{"formula": "monoclinic Hf₄Sc₂SrS₁₂", "sg": "C2/m", "xc": "r2SCAN meta-GGA", "formation energy [eV atom⁻¹]": -1.99}
{"formula": "Tl2OsO5", "sg": "P63/m", "xc": "r2SCAN meta-GGA", "formation energy [eV atom⁻¹]": -1.02}
{"formula": "tetragonal Al₆Au₂Ag₂Cu₆Ni₃", "sg": "I4/mmm", "xc": "r2SCAN meta-GGA", "formation energy [eV atom⁻¹]": -0.33}
{"formula": "monoclinic Pd₃MnTe₈", "sg": "C2/m", "xc": "r2SCAN+rVV10", "formation energy [eV atom⁻¹]": -0.35}
{"formula": "orthorhombic PtZn₃₅Te₃₆", "sg": "Pmm2", "xc": "r2SCAN+rVV10", "formation energy [eV atom⁻¹]": -0.50}
{"formula": "orthorhombic LaCaSi₂", "sg": "Amm2", "xc": "r2SCAN meta-GGA", "formation energy [eV atom⁻¹]": -0.70}
{"formula": "triclinic Th₄Mg₂₆Bi₆O₄₃", "sg": "P-1", "xc": "r2SCAN+U", "formation energy [eV atom⁻¹]": -2.87}
{"formula": "trigonal Bi₄NaS₇", "sg": "P-3m1", "xc": "r2SCAN+rVV10", "formation energy [eV atom⁻¹]": -0.49}
{"formula": "BaLa22ThOTe47", "sg": "P1", "xc": "r2SCAN meta-GGA", "formation energy [eV atom⁻¹]": -1.62}
{"formula": "cubic PdBi₄O₆", "sg": "Fd-3m", "xc": "r2SCAN meta-GGA", "formation energy [eV atom⁻¹]": -1.02}
{"formula": "tetragonal Rb₂GeBr₄", "sg": "P4₂/m", "xc": "r2SCAN meta-GGA", "formation energy [eV atom⁻¹]": -1.37}
{"formula": "Ga4SeS3", "sg": "P63/mmc", "xc": "HSE06 hybrid DFT", "formation energy [eV atom⁻¹]": -0.74}
{"formula": "orthorhombic Al₁₆CuPd₆Sc₆", "sg": "Immm", "xc": "r2SCAN meta-GGA", "formation energy [eV atom⁻¹]": -0.72}
{"formula": "monoclinic MoV₂O₈", "sg": "P2₁/m", "xc": "r2SCAN+U", "formation energy [eV atom⁻¹]": -2.07}
{"formula": "LiB2C2", "sg": "R-3m", "xc": "optB88-vdW", "formation energy [eV atom⁻¹]": -0.09}
{"formula": "NiSb23O33(OH)3·H2O", "sg": "P1", "xc": "r2SCAN meta-GGA", "formation energy [eV atom⁻¹]": -1.31}